Computed values

According to r2SCAN, AgTaO3 (silver tantalum oxide) in R-3c has an electronic permittivity of 5.92, a lowest optical vibration of 50 cm⁻¹, a highest vibration at Γ, with the longitudinal shift of 927 cm⁻¹ and a frequency of Ag in step with its own copies of 91 cm⁻¹.
According to r2SCAN, Sr2PbSe3 in P-3m1 has an electronic permittivity of 6.40.
At the r2SCAN level, RbCdBr3 (rubidium cadmium bromide) in Pnma shows an electronic permittivity of 3.41.
According to r2SCAN, LiBaCl3 in Imma has an electronic permittivity of 3.07, a lowest optical vibration at Γ of 19 cm⁻¹, a highest vibration at Γ, with the longitudinal shift of 335 cm⁻¹ and a mean frequency of the polar vibrations of 71 cm⁻¹.
According to r2SCAN, Tl2TeBr6 in P4/mnc has an electronic permittivity of 5.15.
At the r2SCAN level, LiZnN (lithium zinc nitride) in F-43m shows an electronic permittivity of 6.47, a lowest optical vibration of 342 cm⁻¹, a highest vibration at Γ, with the longitudinal shift of 610 cm⁻¹ and a frequency of Li in step with its own copies of 461 cm⁻¹.
According to r2SCAN, SrCaNF in R3m has an electronic permittivity of 4.15, a lowest optical vibration at Γ of 130 cm⁻¹, a highest vibration at Γ, with the longitudinal shift of 519 cm⁻¹ and a mean frequency of the polar vibrations of 161 cm⁻¹.
According to r2SCAN, Na5AsS4F2 in Amm2 has an electronic permittivity of 3.27, a lowest optical vibration at Γ of 82 cm⁻¹, a highest vibration at Γ, with the longitudinal shift of 434 cm⁻¹ and a mean frequency of the polar vibrations of 143 cm⁻¹.
At the r2SCAN level, LiBF4 in Cmcm shows an electronic permittivity of 1.84, a lowest optical vibration of 107 cm⁻¹, a highest vibration at Γ, with the longitudinal shift of 1209 cm⁻¹ and a frequency of Li in step with its own copies of 338 cm⁻¹.
At the r2SCAN level, Cu2ZnSiS4 in Pc shows an electronic permittivity of 6.77.
According to r2SCAN, SiO2 in I4/m has an electronic permittivity of 2.15. Experiment gives SiO2 (amorphous) an electronic permittivity of 2.25.
At the HSE06 level, LiMoO3F in P2_1/m shows an electronic permittivity of 3.28, a lowest optical vibration at Γ of -75 cm⁻¹ and a highest vibration at Γ, with the longitudinal shift of 1074 cm⁻¹.
According to r2SCAN, SbTeBr in Pnma has an electronic permittivity of 9.44.
According to r2SCAN, RaAg2S2 (radium silver sulfide) in P-3m1 has an electronic permittivity of 6.48, a lowest optical vibration of 48 cm⁻¹, a highest vibration at Γ, with the longitudinal shift of 257 cm⁻¹ and a frequency of Ag in step with its own copies of 64 cm⁻¹.
At the r2SCAN level, Tl2InGaTe4 (thallium indium gallium telluride) in I-42m shows an electronic permittivity of 11.44.
At the r2SCAN level, Sr2Ti3O8 (strontium titanium oxide) in C2/m shows an electronic permittivity of 4.35, a lowest optical vibration at Γ of 47 cm⁻¹, a highest vibration at Γ, with the longitudinal shift of 744 cm⁻¹ and a mean frequency of the polar vibrations of 80 cm⁻¹.
At the r2SCAN level, Li2BeCl4 in I-42m shows an electronic permittivity of 2.44, a lowest optical vibration at Γ of 76 cm⁻¹ and a highest vibration at Γ, with the longitudinal shift of 599 cm⁻¹.
At the r2SCAN level, MgIn2Se4 (magnesium indium selenide) in P-42m shows an electronic permittivity of 5.95, a lowest optical vibration at Γ of 56 cm⁻¹ and a highest vibration at Γ, with the longitudinal shift of 305 cm⁻¹.
According to r2SCAN, Cs2OsO4 (cesium osmium oxide) in I-42d has an electronic permittivity of 2.56, a lowest optical vibration at Γ of 36 cm⁻¹ and a highest vibration at Γ, with the longitudinal shift of 885 cm⁻¹.
At the r2SCAN level, CaB2O4-I shows an electronic permittivity of 2.73, a lowest optical vibration at Γ of 75 cm⁻¹ and a highest vibration at Γ, with the longitudinal shift of 1604 cm⁻¹.
According to r2SCAN, NaSr3TaO6 (sodium strontium tantalum oxide) in R-3c has an electronic permittivity of 3.63, a lowest optical vibration at Γ of 94 cm⁻¹ and a highest vibration at Γ, with the longitudinal shift of 724 cm⁻¹.
At the r2SCAN level, VSbO4 in I4_1/a shows an electronic permittivity of 8.82, a lowest optical vibration at Γ of -139 cm⁻¹ and a highest vibration at Γ, with the longitudinal shift of 846 cm⁻¹.
At the r2SCAN level, BiPaO4 (bismuth protactinium oxide) in I4_1/amd shows an electronic permittivity of 6.40, a lowest optical vibration at Γ of 74 cm⁻¹, a highest vibration at Γ, with the longitudinal shift of 633 cm⁻¹ and a mean frequency of the polar vibrations of 156 cm⁻¹.
According to r2SCAN, Li2SbAs in P2_1/c has an electronic permittivity of 14.28, a lowest optical vibration at Γ of 41 cm⁻¹ and a highest vibration at Γ, with the longitudinal shift of 361 cm⁻¹.
At the LDA level, Mg2TaCu3P4 (magnesium tantalum copper phosphide) in P-42m shows an electronic permittivity of 10.58, a lowest optical vibration at Γ of 95 cm⁻¹ and a highest vibration at Γ, with the longitudinal shift of 417 cm⁻¹.
At the r2SCAN level, Li4CaSn4Te7 (lithium calcium tin telluride) in P2_1/m shows an electronic permittivity of 14.10.
According to r2SCAN, BeP2O6 in C2/m has an electronic permittivity of 2.03.
At the PBEsol level, ScAlO3 (scandium aluminum oxide) in R3c shows an electronic permittivity of 4.23, a lowest optical vibration at Γ of 236 cm⁻¹, a highest vibration at Γ, with the longitudinal shift of 781 cm⁻¹ and a mean frequency of the polar vibrations of 347 cm⁻¹.
At the r2SCAN level, the Li-Ti-Ni-Ga compound LiTiNiGa in F-43m shows an electronic permittivity of 22.16.
At the r2SCAN level, Li2Si6O13 in Cc shows an electronic permittivity of 2.21.
At the r2SCAN level, KRa2LaO4 (potassium radium lanthanum oxide) in Cmmm shows an electronic permittivity of 3.71, a lowest optical vibration of 40 cm⁻¹ and a top vibration frequency of 433 cm⁻¹.
At the HSE06 level, albite NaAlSi3O8 shows an electronic permittivity of 2.28, a lowest optical vibration at Γ of 60 cm⁻¹ and a highest vibration at Γ, with the longitudinal shift of 1233 cm⁻¹.